Simulation summary

| formula | symmetry | case | method | result |
|---|---|---|---|---|
| ZnSc₂O₄ | No. 227 | at 300 K | r2SCAN | lattice thermal conductivity 15 W/(m K); isotopically pure lattice thermal conductivity 15 W/(m K); lattice thermal conductivity in 100 nm grains 7.9 W/(m K); lattice thermal diffusivity 5.6 mm²/s; isochoric heat capacity 2.70 MJ/(m³ K); heat capacity weighted anharmonic linewidth percent of frequency 1.8 |
| CaTeO₄ | No. 60 | at 300 K | r2SCAN | lattice thermal conductivity (a) 4.9 W/(m K); lattice thermal conductivity (b) 4.2 W/(m K); lattice thermal conductivity (c) 7.7 W/(m K) |
| Y₂Ti₄O₁₁ | No. 15 | at 600 K | r2SCAN | lattice thermal conductivity (a) 1.4 W/(m K); lattice thermal conductivity (b) 2.1 W/(m K); lattice thermal conductivity (c) 1.8 W/(m K) |
| Cu₃TaSe₂S₂ | No. 35 | at 600 K | r2SCAN | lattice thermal conductivity 2.4 W/(m K); isotopically pure lattice thermal conductivity 2.4 W/(m K); lattice thermal conductivity in 100 nm grains 1.6 W/(m K); lattice thermal diffusivity 1.3 mm²/s; isochoric heat capacity 1.87 MJ/(m³ K); heat capacity weighted anharmonic linewidth percent of frequency 5.9 |
| AgMg2InS4 | Cm | at 300 K | r2SCAN | lattice thermal conductivity 1.9 W/(m K); isotopically pure lattice thermal conductivity 2.0 W/(m K); lattice thermal conductivity in 100 nm grains 1.6 W/(m K); lattice thermal diffusivity 1.2 mm²/s; isochoric heat capacity 1.59 MJ/(m³ K); heat capacity weighted anharmonic linewidth percent of frequency 3.1 |
| ScPSe₂S₂ | No. 2 | at 300 K | r2SCAN+rVV10 | lattice thermal conductivity 2.2 W/(m K); isotopically pure lattice thermal conductivity 2.3 W/(m K); lattice thermal conductivity in 100 nm grains 1.6 W/(m K); lattice thermal diffusivity 1.5 mm²/s; isochoric heat capacity 1.54 MJ/(m³ K); heat capacity weighted anharmonic linewidth percent of frequency 2.0 |
| orthorhombic perovskite CaMnO₃ | - | at 600 K | r2SCAN+U | lattice thermal conductivity (a) 4.7 W/(m K); lattice thermal conductivity (b) 4.5 W/(m K); lattice thermal conductivity (c) 4.4 W/(m K) |
| Ba₄Mn₃ZrO₁₂ | No. 166 | at 600 K | r2SCAN+U | lattice thermal conductivity 2.9 W/(m K); isotopically pure lattice thermal conductivity 2.9 W/(m K); lattice thermal conductivity in 100 nm grains 2.4 W/(m K); lattice thermal diffusivity 0.99 mm²/s; isochoric heat capacity 2.89 MJ/(m³ K); heat capacity weighted anharmonic linewidth percent of frequency 3.1 |